Simulation summary

formula & case & method & remark & s-projected atomic spin population (PAW sphere) [electrons] & α minus β p-electron population in the atom's PAW sphere [electrons] & d spin density integrated over the atom's PAW sphere [electrons] \\
\hline
reduced-density amorphous InGaZnO4 (ρ = 4.75 g cm⁻³) & In atom (neighbours O at 2.06, 2.09, 2.11 and 2.12 Å; nearest metal Ga at 3.12 Å; 2.24 Å from the defect) at an O vacancy (charge +1; the missing O was bonded to 3 In; nearest metals In at 2.0 Å, In at 2.2 Å, In at 2.3 Å, Ga at 3.3 Å and Ga at 3.7 Å) & LAK on r²SCAN geometries & a learned potential made the glass; this form is never the stable one in HSE06 & 0.013 & 0.009 & 0.006 \\